[r2SCAN] reduced-density amorphous InGaZnO4 (ρ = 5.24 g cm⁻³), O atom (bonded to 2 In, 1 Ga and 1 Zn; 2.85 Å from the defect) at an O vacancy holding one H (charge +1; as H on metal; the missing O was bonded to 2 Ga and 1 Zn; nearest metals Ga at 1.8 Å, Ga at 2.1 Å, Zn at 2.7 Å, In at 3.6 Å and In at 3.9 Å) (remark: such values missed their lab check; a learned potential made the glass): ¹⁷O quadrupolar coupling constant C_Q = 2.35 MHz, quadrupole asymmetry parameter η = 0.66